Computed values

* Mo [Im-3m], Sn migration by the vacancy mechanism, path: the lowest for long-range travel, on Mo's site, paired with a vacancy of Mo: DFT (PBEsol) diffusion barrier 1.69 eV
* m-hafnium oxide, C interstitial (C(i)), μ_tot(q = -1) = 1 μB, μ_tot(q = -2) = 0 μB, q = -1 in a metastable atomic configuration: hybrid DFT (HSE06) (remark: one charge is never the lowest (negative U); the host also self-traps holes; such values missed their lab check) emission FWHM at 0 K for hole capture in charge state -2 0.52 eV
* gaseous Mg(NMe2), name: (dimethylamido)magnesium: B2GP-PLYP-D3(BJ)//ωB97X-D3(BJ) (remark: not checked against measurements; a ground state's spin is unsure) ionization energy (adiabatic) 6.86 eV
* bare Cu(111), ordered monolayer of the alcohol C4H10O (R-OH → RO* + ½ H2, R = butyl), 3.64 molecules per nm², 1 per cell: BEEF-vdW on rev-vdW-DF2 geometries (remark: not checked against measurements) reaction energy per molecule relative to the uncoated surface and gas-phase molecules (negative = favorable) -0.20 eV, bare-surface work function Φ0 4.98 eV
* a-InGaZnO4 at a low density of 4.75 g/cm³, O atom (neighbours Ga at 1.86 Å (which has 4 O), Ga at 1.95 Å (4 O), In at 2.05 Å (5 O)), melt-quench model no. 1, without defects: HSE06 ΔSCF on r²SCAN geometries (remark: not checked against measurements; a learned potential made the glass) ΔBE(O 1s) relative to the O mean in the defect-free film 0.66 eV
* bond cleavage in gaseous ScCl2⁻ yielding ScCl⁻ and a neutral Cl atom: ωB97M-V//ωB97X-D3(BJ) (remark: not checked against measurements) D(0 K) 5.44 eV
* InMe3 adsorbed on a free monolayer of h-BN, adsorbed as the whole molecule, 0.74 per square nanometre: HSE06-D3//r²SCAN+rVV10 (remark: not checked against measurements) binding energy to the surface (negative if bound) -0.61 eV
* wurtzite Al0.75Sc0.25N with Ga on 8.33% of the cation sites, (0001) film at +3% biaxial strain, one quasi-random Al32Sc12Ga4N48 cell: DFT (PBEsol) (remark: not checked against measurements) piezoelectrically stiffened longitudinal sound velocity along the c axis 8.23 km s⁻¹
* gas-phase reaction SiI3N(CH3)2 → SiI3NCH3 + CH3: a collision-limit estimate on ωB97M(2)//PBE0-D3(BJ) with Lindemann falloff (remark: not checked against measurements; a structure keeps a stray imaginary mode) log10(k_max / s⁻¹) at 300 °C in 100 Pa N2, with k_max an upper bound on the rate constant -14.1
* gas-phase formation of RhH(PF3)2 and BH2Cl from RhCl(PF3)2 and BH3 via ligand exchange: collision-limit rate theory on r²SCAN-D4//ωB97X-D3(BJ) (remark: not checked against measurements; no saddle was found, and the real rate may be far lower; the pair may be trapped as a complex) upper bound on log10 k_HPL at 100 °C (k in cm³/molecule/s) -9.4, upper bound on log10 k_HPL at 200 °C (k in cm³/molecule/s) -9.3, upper bound on log10 k_HPL at 300 °C (k in cm³/molecule/s) -9.2, upper bound on log10 k_HPL at 400 °C (k in cm³/molecule/s) -9.2
* monolayer WS2 on a polar monolayer of CuBiP2S6, 2×2 on 1×1 cells, the polar layer strained to fit, the polar layer's dipole towards WS2, which lies on its side with the Cu: HSE06 on r²SCAN+rVV10 geometries (remark: not checked against measurements) valence band maximum relative to the vacuum above (at Γ in the supercell's folded zone) -6.066 eV, share of the VBM partial charge density in layer 1 from the bottom 9 %, share of the VBM partial charge density in layer 2 from the bottom 91 %, conduction band minimum relative to the vacuum above (at K in the supercell's folded zone) -3.798 eV, layer-resolved CBM weight (layer 1, numbered bottom to top) 0.00 %, layer-resolved CBM weight (layer 2, numbered bottom to top) 100 %
* bare m-WO3(001) surface, ordered monolayer of the thiol C11H24OS (R-SH → RS* + H*, R = 11-hydroxyundecyl, H* on a surface anion): optB88-vdW on rev-vdW-DF2 geometries (remark: not checked against measurements; a small difference, which magnifies errors; at one density or more, protons moved, so the layer isn't quite the equation's product) ΔE per added molecule (1.84 → 3.69 molecules/nm², ΔE < 0 favorable) -2.6 eV